Simulation summary

Within r2SCAN, for the best-conducting or the mean polarisation, Nb2InC MAX phase in P63/mmc (wavelength: 633, thickness: 10) is found to have a lowest plasmon energy ħω_p (highest-conductivity or averaged polarization) of 17.50 eV.
Within r2SCAN+rVV10, for the best-conducting or the mean polarisation, NiAs-type CuSn (wavelength: 633, thickness: 10) is found to have a lowest plasmon energy ħω_p (highest-conductivity or averaged polarization) of 14.60 eV.